Calculated properties

## ZrAg5 (P4/mmm)
DFT-HSE06 results
remark: doubtful: it includes the strain energy of another functional's geometry
formation energy: 0.0 eV per atom

## YbRh6P4 (P3), P-site S (9-fold site), 1/12 substitution
r2SCAN+SOC results
density of states within about 0.4 eV of the Fermi level: 1.317 states/eV per atom

## PtPd8 (I4/mmm)
EAM (force field) results
shear modulus (Hill average): 54.96 GPa
Young's modulus (Hill average): 150.6 GPa
elastic constant C11: 280.5 GPa
elastic constant C12: 127.2 GPa
elastic constant C13: 171.8 GPa
elastic constant C33: 238.3 GPa

## In6Te2SeS12 (I4/m)
DFT-HSE06 results
formation energy: -0.4 eV per atom

## Ta2VO6 (010) surface (C2/m), thickness t = 7.4 Å
DFT-HSE06 results
largest spin moment on one atom: 2.417 μB

## SrAu6Ga4 (P-6m2), Ga-site Sn (9-fold site), 1/12 substitution
TM results
remark: doubtful: it includes the strain energy of another functional's geometry
substitution energy: 0.2 eV

## Pd4Ni4Pt (I4/mmm)
PET-OMat-S (machine-learned potential) results
elastic Debye temperature: 326.0 K

## FeRhPdZn (F-43m)
DFT-PBEsol results
lowest optical phonon at the zone centre (negative if imaginary): 166.1 cm⁻¹

## Y6RuIn2 (P31m), In-site Cd, 1/6 substitution
DFT-PBEsol results
substitution energy: 0.6 eV

## CuCdAlTe3 (Cm)
DFT-HSE06 results
calculated band gap: 1.5 eV

## Sc3TiIr4 (110) surface (P4/mmm), thickness t = 4.4 Å
r2SCAN+SOC results
remark: doubtful: it includes the strain energy of another functional's geometry
surface energy: 1.9 J/m²

## Mo3Ni2N (P4132), neutral N vacancy, 24-atom cell, from the pure elements
DFT-PBEsol results
formation energy: 2.5 eV

## Te2As2S (R-3m), sheet, 3 layers
HSE12s results
calculated smallest direct gap: 1.233 eV
hole mass (harmonic mean over directions): 0.860 m_e

## HfPdCuGa (F-43m), Hf-site Mo, 1/8 substitution
DFT (LDA) results
remark: doubtful: it includes the strain energy of another functional's geometry
substitution energy: 2.2 eV

## Nb2WReSe8 (Pmm2), Te substituting for Se (site 3 of 4), 1 in 16
MS-B86bl results
spin polarisation near the Fermi level: 2.09 %

## Pt2AuCu (11-20) surface (P63/mmc), thickness t = 6.9 Å
DFT-PBEsol results
work function: 5.0 eV

## Nb2CuAl3 (P63/mmc)
HSE03 results
calculated band gap: 0.0 eV

## In3N2As (Cm), neutral missing N atom (site 4 of 4), vs. pure elements, 36 atoms/cell
DFT-PBEsol results
formation energy: 1.0 eV

## BaPtAl2 (R3m), neutral missing Al atom (site 2 of 2), 32-atom simulation cell
DFT-PBEsol results
density of states within about 0.4 eV of the Fermi level: 0.646 states/eV per atom

## BeAg2SnSe4 (I-4)
r2SCAN+rVV10 results
hole mass (harmonic mean over directions): 0.337 m_e

## BaSi4O9 (P-6c2), O-site Ge (2-fold site), 1/18 substitution
DSH results
calculated widest gap near the Fermi level: 4.255 eV
calculated gap between filled and empty levels: 4.255 eV

## Ca2RhAl3 (10-10) surface (P63/mmc), thickness t = 4.8 Å
DFT-HSE06 results
calculated band gap: 0.0 eV

## Sc4V3FeO12 (P-1)
DFT-PBEsol results
remark: doubtful
volume: 10 Å³ per atom

## RuRh3 (Pm-3m), neutral missing Rh atom, 32-atom simulation cell
DFT-r2SCAN results
mean outward shift of the defect site's first shell of neighbours: -0.020 Å
largest shift of a host atom: 0.023 Å